Q: What does r2SCAN-L give for MnWP$_2$ in P6$_3$/mmc, hexagonal (remark: doubtful)?
A: The volume is 13.8 Å³/atom.

Q: What does r2SCAN give for SrAuSn$_2$Ge in I4mm, tetragonal?
A: The formation energy is -0.44 eV/atom.